cubic InP (space group F4̄3m), Pd-on-In substitution by r2SCAN+rVV10 (remark: this charge state isn't settled) => distance from the Pd atom to its nearest neighbour, P (charge +1) 2.33 Å, displacement of the Pd atom from the lattice site (charge +1) 0.15 Å, distance from the Pd atom to its nearest neighbour, P (charge -1) 2.35 Å, displacement of the Pd atom from the lattice site (charge -1) 0.08 Å